formula, space group, case, functional, remark, result
Nb2Ru6B, "Fm-3m, no. 225", "(1 1 1) facet, 4.5 Å thick", BEEF-vdW, doubtful: it includes the strain energy of another functional's geometry, γ_surf 2.7 J/m^2
Ca3Cu7MgZn, "R3m, no. 160", -, GGA-PBEsol, -, polycrystalline longitudinal sound velocity 4.465 km s⁻¹; polycrystalline shear wave velocity 2.165 km s⁻¹; Debye temperature from elastic constants 284.7 K
Rh7Ni2, "P-31m, no. 162", "(0001) facet, 12.8 Å thick", r²SCAN, -, work function Φ 5.0 eV
Ta3V3Rh2, R32, -, r²SCAN, "doubtful: the average over energy may be far from the value at the Fermi level itself, and can even change the other way", DOS near EF (about ±0.4 eV) 0.798 states/eV per atom
M'-type YTaO4, -, "Rh_Ta, site fraction 1/4", r²SCAN, -, cell spin magnetic moment 2 μ_B; highest spin moment of any atom 1.008 μ_B
CaF2-type NiSi2, -, "Cr_Ni, site fraction 1/16", SevenNet-0 (machine-learned potential), -, substitution energy E_sub 0.7 eV
InGa6As7, "R3, no. 146", "Sb_As (site 2 of 3), site fraction 1/14", r²SCAN, -, unit cell dimension a 10.78 angstrom; unit-cell edge length c 9.978 angstrom; average distance from the dopant site to its 4 nearest neighbors 2.635 angstrom; relative change in mean atomic volume 1.624 %
Cd3O2S, "Cc, no. 9", "As_S, site fraction 1/6", RS-DDH, -, calculated largest spacing between adjacent energy levels near the Fermi level 0.759 eV; calculated ε(lowest unoccupied) − ε(highest occupied) 0.759 eV; cell spin magnetic moment 1 μ_B; highest spin moment of any atom 0.394 μ_B
Nb4VN5, "P-6m2, no. 187", "H_N (site 2 of 3), site fraction 1/20", PBEsol+DMFT, -, max. long-lived d moment (PM state) 0.116 μ_B; largest instantaneous d-shell magnetic moment 1.686 μ_B
LuSb5TeO12, "P1, no. 1", -, rev-vdW-DF2, -, Sb6TeO12–Lu6TeO12 mixing energy (R-3 endmembers as reference) 18.15 meV per atom
Co3Pt2Ni3, Pmmm, -, r²SCAN, -, calculated electronic band gap 0.0 eV
MgLaRhSi2, I-4m2, "(100) surface, 10.3 Å film", DFT-LDA, -, DOS near EF (about ±0.2 eV) 0.618 states/eV per atom
Ti5V3C2N2, "Cm, no. 8", -, PET-OMat-S (machine-learned potential), -, compression modulus 206 GPa
ZrZn3, "P63/mmc, no. 194", -, GGA-PBEsol, -, atomic volume 16 Å³/atom
Ti2TaSn, "P42/mmc, no. 131", "neutral V_Sn, 32-atom supercell", HSE, -, DOS near EF (about ±0.4 eV) 1.098 states/eV per atom
FePdNi4, "C2/m, no. 12", -, GGA-PBEsol, -, atomic volume 11 Å³/atom
V5Mo7, C2/m, "(100) surface, 19.4 Å film", r²SCAN, -, work function Φ 4.6 eV
SrMgGa4, "P-6m2, no. 187", "(11-20) facet, 4.4 Å thick", vdW-DF3-opt2, doubtful: it includes the strain energy of another functional's geometry, γ_surf 0.8 J/m^2
Ag2CrBr6, "R-3, no. 148", "2D form, layer number N = 1", r²SCAN+rVV10+SOC, -, electron affinity (EA) 6.5 eV
Hf3Zr4CN6, "P1, no. 1", "O_N (site 1 of 6), site fraction 1/12", HISS, -, DOS near EF (about ±0.4 eV) 0.234 states/eV per atom
TiCl2, "Fmm2, no. 42", "2D form, layer number N = 1", rev-vdW-DF2, -, ionisation energy 4.4 eV
MnPtNi2N, P4/mmm, "Cd substituting for Mn, 1 in 8", PBEsol+DMFT, -, max. long-lived d moment (PM state) 3.645 μ_B; largest instantaneous d-shell magnetic moment 3.799 μ_B
hexagonal-diamond Ge, -, "Ni_Ge, site fraction 1/48", TASK, doubtful, cell spin magnetic moment 0.250 μ_B; highest spin moment of any atom 0.134 μ_B
Hf3RhS6, "R-3, no. 148", "(11-20) facet, 6.1 Å thick", HSE03, -, work function Φ 4.7 eV
KCaBrI2, "P21/m, no. 11", -, r²SCAN, -, ΔEf -2.0 eV/atom
AuCu, "Pmma, no. 51", -, r²SCAN+rVV10, -, DOS near EF (about ±0.4 eV) 0.272 states/eV per atom
MgZn2SSe2, "Imm2, no. 44", "(1 0 0) facet, 9.9 Å thick", GGA-PBEsol, -, calculated electronic band gap 2.1 eV
Zn2Cr3AlSe8, "R-3m, no. 166", -, r²SCAN, -, unit cell dimension a 7.462 angstrom; unit-cell edge length c 18.25 angstrom
Sc2SnN, -, "(11-20)-oriented slab, ≈10-Å-thick layer with the outermost Sc substituted by Al, indices in the ordered crystal's lattice basis", HSEsol, -, calculated electronic band gap 0.0 eV
rock-salt PbTe, -, "Pt_Pb, site fraction 1/16", r²SCAN+rVV10, doubtful, substitution energy E_sub 2.3 eV
AuIn2, Fm-3m, "Hg substituting for Au, 1 in 8", DFT-LDA, -, substitution energy E_sub 0.7 eV
YNi2SiP, "I4mm, no. 107", -, vdW-DF-cx, -, compression modulus 156 GPa